Calculated properties

- zinc-blende boron nitride, complex of a S atom occupying a N lattice site and a C atom occupying a N lattice site (S_{N}–C_{N}), charge +1, spin 1/2, about Cs symmetry, nucleus: N with 4 B at 1.55 to 1.58 Å, 2.56 Å from the atom with the most spin: r²SCAN on HSE06 geometries (remark: in a test radical the isotropic part was over 25% off the all-electron value) isotropic part of the nitrogen-14 hyperfine tensor 9.06 MHz, nitrogen-14 anisotropic hyperfine parameter (A∥ − a)/2 4.07 MHz
- aluminum nitride, complex of a Zn atom occupying an Al lattice site and a Be atom occupying an Al lattice site (Zn_{Al}–Be_{Al}), charge +1, spin 3/2, about Cs symmetry, nucleus: N with 3 Al at 1.89 Å, with the most spin: r²SCAN on HSE06 geometries (remark: a lower, rearranged state exists; a state with opposed spins is lower; the ground state is unsure; in a test radical the isotropic part was over 25% off the all-electron value) isotropic part of the nitrogen-14 hyperfine tensor 14.7 MHz, nitrogen-14 anisotropic hyperfine parameter (A∥ − a)/2 11.6 MHz
- wurtzite GaN (P63mc), B on Ga's site next to Mn on Ga's site, charge 0, spin 2, about C1 symmetry, nucleus: N with 3 Ga at 1.92 to 1.94 Å and 1 Mn at 2.00 Å, 2.0 Å from the atom with the most spin: PBEsol on HSE06 geometries isotropic part of the nitrogen-14 hyperfine tensor 2.57 MHz, nitrogen-14 anisotropic hyperfine parameter (A∥ − a)/2 -0.61 MHz, ¹⁴N NQCC -0.85 MHz, local spin population from Voronoi analysis 0.080 electrons
- sinoite (disilicon dinitride oxide), complex of antisite N on the O sublattice and antisite N on the O sublattice (N_{O}–N_{O}), charge +1, spin 1/2, about Cs symmetry, nucleus: N with 1 N at 1.37 Å and 2 Si at 1.84 Å, part of the defect and with the most spin: PBEsol on HSE06 geometries isotropic part of the nitrogen-14 hyperfine tensor 12.3 MHz, nitrogen-14 anisotropic hyperfine parameter (A∥ − a)/2 24.1 MHz, ¹⁴N NQCC 3.58 MHz, local spin population from Voronoi analysis 0.463 electrons
- beta-silicon nitride (P63/m), interstitial Ir (Ir_{i}), charge -2, spin 1/2, about C3h symmetry, nucleus: N with 3 Si at 1.73 to 1.79 Å, 2.57 Å from the atom with the most spin, mean of 3 alike: r²SCAN on HSE06 geometries (remark: this charge is never the stable one; in a test radical the isotropic part was over 25% off the all-electron value) isotropic part of the nitrogen-14 hyperfine tensor 12.8 MHz, nitrogen-14 anisotropic hyperfine parameter (A∥ − a)/2 3.85 MHz
- cubic yttrium oxide, complex of an Y monovacancy and a N atom occupying an O lattice site (V_{Y}–N_{O}), charge -3, spin 1/2, on the Y site with 6 O at a mean 2.28 Å, about C1 symmetry, nucleus: N with 3 Y at 2.22 to 2.31 Å, part of the defect and with the most spin: hybrid DFT (HSE06) isotropic part of the nitrogen-14 hyperfine tensor 16.8 MHz, nitrogen-14 anisotropic hyperfine parameter (A∥ − a)/2 35.9 MHz, ¹⁴N NQCC 6.79 MHz, EFG asymmetry (V_xx − V_yy)/V_zz 0.14, local spin population from Voronoi analysis 0.906 electrons, integrated s spin density inside the atomic PAW sphere 0.017 electrons